DFT results

[one-shot HSE06 on r2SCAN+rVV10 orbitals and geometries] a free-standing (111) film of 5 cation layers cut from monoclinic (P21/c) Hf0.5Zr0.5O2, Hf and Zr in alternate planes, with 1 NH3 taken up on each face per 49 Å² cell (remark: this method missed its lab check; sensitive to the arrangement of H; the k-mesh can miss a band edge): ionization energy from the bulk VBM averaged over both surfaces = 6.82 eV
[one-shot HSE06 on r2SCAN+rVV10 orbitals and geometries] m-HfO2 (100) slab in vacuum (P21/c, 5 cation layers), bare (remark: this method missed its lab check; the k-mesh can miss a band edge): E_vac − E_VBM(bulk) on the side with the higher vacuum level = 8.68 eV, bulk-referenced ionization potential on the side with the lower vacuum level = 8.43 eV
[one-shot HSE06 on r2SCAN+rVV10 orbitals and geometries] m-ZrO2 (100) slab in vacuum (P21/c, 6 cation layers), with 2 × (O replaced by NH) on each face per 28 Å² cell (remark: not checked against measurements; sensitive to the arrangement of H; the k-mesh can miss a band edge): ionization energy averaged over both surfaces = 6.40 eV, EA (average of both surfaces) = 1.57 eV, computed electronic band gap (counting any surface states) = 4.84 eV